Crystal & Space group & Theory & States at Fermi level with spin-orbit coupling [per eV per atom] \\
\hline
In$_3$IrNb$_{12}$ & Pmmm, orthorhombic & DFT-r2SCAN & 0.95 \\
Ta$_8$Cr$_3$O$_{24}$ & Imm2, orthorhombic & r2SCAN+U & 0.08 \\
CuAu5In2 & Pbam & DFT-r2SCAN & 0.29 \\
CrMnFeSb & F-43m & DFT-r2SCAN & 0.28 \\
InAg$_2$PtLa$_4$ & R-3m, rhombohedral & DFT-r2SCAN & 0.70 \\
Mo$_2$FeTe$_4$ & P1, triclinic & r2SCAN+rVV10 & 0.26 \\
lanthanum ditelluride & Pma2, orthorhombic & r2SCAN+rVV10 & 0.10 \\
Sn$_3$ZnNi$_4$La$_2$ & P-4m2, tetragonal & DFT-r2SCAN & 0.68 \\